Compound  Case  Functional  Remark  Common logarithm of the high-pressure limiting rate coefficient in cm³ molecule⁻¹ s⁻¹ at 100 °C  Common logarithm of the high-pressure limiting rate coefficient in cm³ molecule⁻¹ s⁻¹ at 200 °C  Common logarithm of the high-pressure limiting rate coefficient in cm³ molecule⁻¹ s⁻¹ at 300 °C  Common logarithm of the high-pressure limiting rate coefficient in cm³ molecule⁻¹ s⁻¹ at 400 °C
the gas-phase protolysis HfCl4 + CH3OH → Hf(CH3O)Cl3 + HCl  -  transition-state theory with Eckart tunneling on ωB97M-V//ωB97X-D3(BJ)  this method missed its lab check on rates  -13.8  -13.8  -13.7  -13.7
reaction of TiCl4 with SiHCl3 to form Ti(SiCl3)Cl3 and HCl in the gas phase  -  transition-state theory with Eckart tunneling on PBE0-D3(BJ)//ωB97X-D3(BJ)  not checked against measurements  -39.2  -33.9  -30.4  -27.9
addition channel of the gas-phase MoO2F2 + H2 reaction leading to MoH(O)(OH)F2  -  transition-state theory with Eckart tunneling on PBE0-D3(BJ)//ωB97X-D3(BJ)  not checked against measurements; may be far slower at low pressure  -31.7  -27.8  -25.1  -23.1
gas-phase reaction Al(CH3)3 + Si(NH2)(OSiH3)3 → Al(CH3)2(NH2) + Si(CH3)(OSiH3)3  second reactant: a molecular model of an amino group on oxide; surface modeled: silicon oxynitride  transition-state theory with Eckart tunneling on r2SCAN-D4//ωB97X-D3(BJ)  not checked against measurements  -21.0  -20.2  -19.7  -19.3
the gas-phase abstraction Ru(C2H5)Cp(CO)2 + NH2 → Ru(CH3CH)Cp(CO)2 + NH3  -  transition-state theory with Eckart tunneling on ωB97M-V//ωB97X-D3(BJ)  not checked against measurements  -14.6  -14.3  -14.1  -14.0
reaction of InF3 with Si2H6 to form In(SiH3)F2 and SiH3F in the gas phase  -  transition-state theory with Eckart tunneling on r2SCAN-D4//ωB97X-D3(BJ)  not checked against measurements  -14.9  -14.8  -14.7  -14.6
gas-phase abstraction Rh(cod)Cp + H → Rh(cyclo[CH2CH2CHCHCH2CHCHCH])Cp + H2  cod: 1,5-cyclooctadiene  transition-state theory with Eckart tunneling on PW6B95-D3(BJ)//ωB97X-D3(BJ)  not checked against measurements  -11.5  -11.3  -11.2  -11.0
gas-phase reaction Hf(CH3)2Cp2 + HOSiH2OSiH2OH → Hf(OSiH2OSiH2OH)(CH3)2Cp + CpH  second reactant: a molecular model of a pair of neighbouring silanols; surface modeled: silica  transition-state theory with Eckart tunneling on ωB97M-V//ωB97X-D3(BJ)  not checked against measurements; a proton relay through the neighboring OH wasn't searched, and can be far lower; another of the model's groups binds in the highest saddle, which may lie too low; part of the path wasn't followed, so the barrier may be higher  -23.6  -22.3  -21.4  -20.7